Computed values

We ran PBE+D3(BJ) on Sn substituting for Al (site 2 of 4) in Al4Te2SeS [P3m1] (1 in 16) and found that its lattice constant a is 3.882 Å, its lattice constant c is 16.40 Å, its mean distance from the doped site to its 4 nearest neighbours is 2.687 Å and its change in volume per atom is 0.802 %. When rhombohedral AuAgLi<sub>7</sub>N<sub>3</sub> [R3m, rhombohedral] is calculated with PET-MAD-S 1.6 (machine-learned potential), the volume is 12 Å³/atom.